Relaxed structures from a DFT study of these cases:
- solid Ca(C12H26O6)(hfac)2 (C12H26O6 has SMILES COCCOCCOCCOCCOCCOC); molecular crystal, hypothetical packing copied from the Ba analogue
- gaseous Ca(C12H26O6)(hfac)2 (C12H26O6 has SMILES COCCOCCOCCOCCOCCOC); hypothetical packing copied from the Ba analogue

They can include metastable forms, forms that only their symmetry keeps from distorting, and reference structures, such as a clean host or a free molecule. Many lattices were held, and may come from another functional.

The crystal (CaC22H28O10F12), relaxed in rev-vdW-DF2 with the lattice free:
{"group": "C2/c", "cell": {"a": 19.147, "b": 14.256, "c": 22.337, "beta": 106.82}, "sites": [["C", "8f", 0.0147, 0.2675, 0.133], ["C", "8f", 0.0317, 0.3816, 0.8618], ["C", "8f", 0.069, 0.1019, 0.522], ["C", "8f", 0.0708, 0.1859, 0.1509], ["C", "8f", 0.0817, 0.1487, 0.2113], ["C", "8f", 0.0957, 0.0468, 0.4755], ["C", "8f", 0.0986, 0.1471, 0.6275], ["C", "8f", 0.1089, 0.4221, 0.8933], ["C", "8f", 0.1127, 0.4937, 0.9376], ["C", "8f", 0.1154, 0.0165, 0.2893], ["C", "8f", 0.1209, 0.0652, 0.2289], ["C", "8f", 0.1301, 0.1082, 0.9569], ["C", "8f", 0.1388, 0.2048, 0.9851], ["C", "8f", 0.1645, 0.3979, 0.2796], ["C", "8f", 0.1787, 0.4703, 0.2355], ["C", "8f", 0.1804, 0.4039, 0.5264], ["C", "8f", 0.1805, 0.4689, 0.4709], ["C", "8f", 0.1959, 0.2768, 0.7674], ["C", "8f", 0.1979, 0.3644, 0.7305], ["C", "8f", 0.2002, 0.2936, 0.073], ["C", "8f", 0.222, 0.3171, 0.3733], ["C", "8f", 0.2405, 0.2068, 0.8659], ["Ca", "8f", 0.2103, 0.059, 0.1152], ["F", "8f", 0.0057, 0.4373, 0.6867], ["F", "8f", 0.0102, 0.3755, 0.5978], ["F", "8f", 0.0118, 0.3209, 0.1832], ["F", "8f", 0.0292, 0.3266, 0.0903], ["F", "8f", 0.0347, 0.2941, 0.8384], ["F", "8f", 0.0543, 0.2327, 0.393], ["F", "8f", 0.0656, 0.0557, 0.3147], ["F", "8f", 0.0967, 0.0757, 0.7782], ["F", "8f", 0.1208, 0.3466, 0.5145], ["F", "8f", 0.1804, 0.4562, 0.5782], ["F", "8f", 0.1811, 0.0185, 0.3349], ["F", "8f", 0.2405, 0.3483, 0.543], ["H", "8f", 0.0152, 0.0761, 0.5237], ["H", "8f", 0.0445, 0.124, 0.6304], ["H", "8f", 0.0524, 0.0451, 0.4302], ["H", "8f", 0.0531, 0.1794, 0.2421], ["H", "8f", 0.0632, 0.1767, 0.5081], ["H", "8f", 0.0634, 0.4838, 0.4487], ["H", "8f", 0.0863, 0.1097, 0.9118], ["H", "8f", 0.0877, 0.2259, 0.9953], ["H", "8f", 0.0954, 0.2221, 0.6143], ["H", "8f", 0.1136, 0.4138, 0.2919], ["H", "8f", 0.1315, 0.4741, 0.1929], ["H", "8f", 0.1389, 0.1356, 0.6727], ["H", "8f", 0.1428, 0.2719, 0.7775], ["H", "8f", 0.1456, 0.0777, 0.4684], ["H", "8f", 0.1467, 0.3083, 0.0802], ["H", "8f", 0.1516, 0.2561, 0.9528], ["H", "8f", 0.1528, 0.3621, 0.6863], ["H", "8f", 0.1585, 0.328, 0.257], ["H", "8f", 0.1709, 0.317, 0.3869], ["H", "8f", 0.1808, 0.0832, 0.9479], ["H", "8f", 0.1864, 0.2193, 0.8728], ["H", "8f", 0.2031, 0.2143, 0.7406], ["H", "8f", 0.2119, 0.3491, 0.0425], ["H", "8f", 0.2244, 0.2517, 0.3474], ["H", "8f", 0.2284, 0.4526, 0.2222], ["H", "8f", 0.2309, 0.1787, 0.585], ["H", "8f", 0.2397, 0.1375, 0.8436], ["H", "8f", 0.2497, 0.3708, 0.7184], ["O", "8f", 0.0963, 0.1574, 0.1084], ["O", "8f", 0.1109, 0.0465, 0], ["O", "8f", 0.121, 0.0923, 0.5826], ["O", "8f", 0.1602, 0.0227, 0.2013], ["O", "8f", 0.1602, 0.3872, 0.8764], ["O", "8f", 0.1886, 0.442, 0.7678], ["O", "8f", 0.1973, 0.2041, 0.0426], ["O", "8f", 0.2253, 0.397, 0.3353], ["O", "8f", 0.2421, 0.4852, 0.4636], ["O", "8f", 0.2464, 0.2209, 0.1744]]}

A free molecule (22 C, 1 Ca, 12 F, 28 H and 10 O atoms), relaxed in rev-vdW-DF2:
73
pbc="F F F"
H 2.715 2.967 -3.028
H -2.561 -3.066 3.058
H -3.425 0.546 -0.103
H -3.904 -1.186 -0.101
H -4.25 -0.166 -1.544
H -2.884 3.019 -1.778
H -1.947 1.6 -2.39
H -1.156 3.206 -2.245
H -3.094 -1.76 -2.806
H -2.464 -2.715 -1.417
H -2.315 3.907 0.311
H -0.535 3.914 0.043
H -0.972 -2.9 -3.391
H -0.772 -1.106 -3.436
H -1.084 3.716 2.455
H -2.052 2.226 2.136
H 1.725 -1.448 -2.867
H 1.336 -3.201 -2.965
H -0.323 0.907 3.529
H 0.439 2.513 3.801
H 1.818 -3.463 -0.538
H 3.26 -2.897 -1.464
H 2.166 0.773 3.994
H 2.455 1.792 2.533
H 3.98 -2.162 0.779
H 2.372 -2.583 1.473
H 3.589 -0.813 2.758
H 3.573 0.25 1.304
F 1.694 2.387 -5.092
F -0.376 1.769 -4.704
F 1.192 0.252 -4.954
F 3.106 4.025 0.494
F 4.168 3.969 -1.429
F 4.592 2.454 0.105
F -1.351 -5.086 2.716
F -0.728 -5.018 0.61
F 0.735 -4.629 2.203
F -4.108 -1.497 3.934
F -4.364 0.157 2.514
F -2.959 0.359 4.19
O 0.425 0.66 -2.268
O 1.95 1.544 -0.109
O -0.069 -2.275 0.986
O -1.724 -0.141 1.685
C 2.161 2.306 -2.368
C -1.972 -2.403 2.431
C 1.167 1.466 -2.889
C 2.471 2.262 -0.995
C -0.865 -2.906 1.722
C -2.285 -1.038 2.37
O -2.24 -0.651 -1.258
O -1.51 2.147 -0.471
O 0.052 -2.063 -1.778
O 0 2.054 1.814
O 2.322 -1.461 -0.276
O 1.715 -0.116 2.161
C 0.929 1.485 -4.417
C 3.593 3.189 -0.471
C -0.562 -4.418 1.828
C -3.44 -0.521 3.258
C -3.533 -0.35 -0.722
C -1.898 2.519 -1.798
C -2.276 -1.834 -2.062
C -1.393 3.295 0.375
C -0.959 -1.975 -2.78
C -1.195 2.833 1.795
C 1.358 -2.32 -2.294
C 0.398 1.64 3.121
C 2.245 -2.622 -1.115
C 1.777 1.05 2.994
C 2.954 -1.79 0.969
C 3.038 -0.561 1.83
Ca 0.078 -0.022 0.046

A free molecule (22 C, 1 Ca, 12 F, 28 H and 10 O atoms), relaxed in rev-vdW-DF2:
73
pbc="F F F"
H -2.895 -3.435 -2.256
H 2.954 3.395 2.241
H -1.671 2.885 0.9
H -0.899 3.079 2.511
H -2.664 2.74 2.403
H -3.38 0.566 0.429
H -3.87 0.18 -1.256
H -4.065 1.857 -0.633
H -2.293 0.905 3.803
H -0.495 0.989 3.783
H -2.8 2.575 -2.463
H -2.325 0.938 -3.041
H -1.285 -1.329 4.186
H -2.223 -1.301 2.643
H -0.64 2.644 -3.679
H -0.42 3.106 -1.948
H -0.658 -3.142 1.747
H 0.09 -3.084 3.382
H 1.998 2.226 -2.099
H 1.613 1.921 -3.829
H 2.216 -2.246 2.4
H 1.768 -3.875 1.768
H 3.376 0.361 -3.121
H 1.846 -0.529 -3.468
H 3.299 -3.214 -0.045
H 3.433 -1.545 0.619
H 3.871 -1.685 -1.841
H 2.199 -2.304 -2.101
F -4.518 -3.696 -0.538
F -4.528 -1.954 0.798
F -3.317 -3.714 1.303
F -0.847 -1.751 -4.732
F -1.692 -3.729 -4.288
F 0.445 -3.347 -3.95
F 2.922 0.333 4.186
F 4.465 -0.008 2.659
F 4.275 1.964 3.608
F 2.107 5.343 1.172
F 0.097 4.981 0.368
F 1.856 4.713 -0.919
O -1.861 -1.489 0.25
O -0.182 -1.515 -1.974
O 1.969 0.294 1.504
O 0.676 2.298 0.061
C -2.231 -2.733 -1.761
C 2.36 2.644 1.727
C -2.508 -2.309 -0.454
C -1.064 -2.291 -2.413
C 2.543 1.28 2.023
C 1.452 3.03 0.732
O -1.418 1.135 1.922
O -2.097 1.266 -0.997
O -0.15 -1.239 2.439
O 0.221 1.19 -2.458
O 1.498 -2.283 0.447
O 2.33 -0.332 -1.454
C -3.731 -2.925 0.262
C -0.8 -2.796 -3.85
C 3.564 0.908 3.123
C 1.385 4.528 0.355
C -1.679 2.543 1.939
C -3.434 0.95 -0.595
C -1.384 0.599 3.248
C -2.063 1.756 -2.341
C -1.332 -0.905 3.163
C -0.681 2.28 -2.633
C 0.108 -2.64 2.367
C 1.571 1.493 -2.808
C 1.487 -2.804 1.784
C 2.332 0.194 -2.789
C 2.844 -2.204 -0.043
C 2.835 -1.676 -1.451
Ca 0.091 -0.062 -0.024
